crystal, symmetry, case, method, remark, result
Ag₂SbAlSe₄, "I-4, tetragonal", -, HSE06 hybrid DFT, -, mean electron effective mass 0.69 m_e
RbCdInBr₆, "P312, trigonal", cell parameters taken from RbCdInCl₆, r²SCAN+D3(BJ)-ATM, without LO-TO splitting, highest zone-center phonon frequency 216 cm-1